Simulation summary

Formula & Space group & Case & Functional & Remark & Bulk elastic modulus [GPa] \\
\hline
TeAsCl & P3m1 & - & PBEsol+D3 & - & 44 \\
Ru$_{3}$Mo$_{2}$ & #156 & - & PET-OMAD-S (machine-learned potential) & - & 287 \\
InGaAl4As4P2 & Cm & - & MACE-MPA-0+D3(BJ) (machine-learned potential) & - & 85 \\
MnFe2Co & I4/mmm & - & SevenNet-l3i5 (machine-learned potential) & - & 193 \\
ordered Cd$_{0.6}$Hg$_{0.4}$S & #44 & - & DFT (r2SCAN) & - & 60 \\
RuTiBa$_{2}$O$_{6}$ & #123 & - & DFT (PBEsol) & - & 186 \\
Cu$_{7}$W & #225 & - & DFT (PBEsol) & - & 183 \\
silicon monotelluride & #36 & relaxed from Cmc2_1 & r²SCAN+rVV10 & - & 28 \\
Al$_{3}$Au$_{4}$La & #123 & - & hybrid DFT (HSE06) & - & 100 \\
TiRu$_{2}$HfN$_{2}$ & #6 & - & SevenNet-l3i5 (machine-learned potential) & - & 234 \\
K5AgO2Te & P4/mmm & - & DFT (PBEsol) & - & 24 \\
Zn$_{3}$Be$_{2}$S$_{3}$Te$_{2}$ & #160 & - & MACE-MPA-0 (machine-learned potential) & - & 55 \\
Ba$_{3}$GeO$_{5}$ & #215 & - & DFT (r2SCAN) & - & 77 \\
Hg$_{2}$SiSe$_{4}$ & #121 & using the Hg$_{2}$SiS$_{4}$ cell parameters & MACE-MPA-0 (machine-learned potential) & - & 53 \\
Au$_{7}$PdNi & #162 & - & PET-OMat-S (machine-learned potential) & - & 143 \\
Al$_{6}$N$_{5}$As & #146 & - & hybrid DFT (HSE06) & - & 170 \\
HfAlScMgO$_{6}$ & #146 & - & DFT (PBEsol) & - & 186 \\
AlRuMg$_{2}$ & #194 & - & PET-OMAD-S (machine-learned potential) & - & 87 \\
Zn$_{5}$CdHgO$_{7}$ & #160 & - & MACE-MPA-0 (machine-learned potential) & - & 111 \\
SnCaRb$_{2}$Te$_{4}$ & #121 & - & PET-OMAD-S+D3(BJ) (machine-learned potential) & - & 25 \\
AlS2 & P-1 & - & PET-OMat-S+D3(BJ) (machine-learned potential) & doubtful: it relaxed to a cell whose proportions differ from the given one's by over 8% & 25 \\
MgZrPd2 & P63/mmc & - & HSE03 & - & 126 \\
VRu7 & Fm-3m & - & DFT (r2SCAN) & - & 317 \\
Mg2TaSe3 & P-3m1 & - & DFT (PBEsol) & - & 83 \\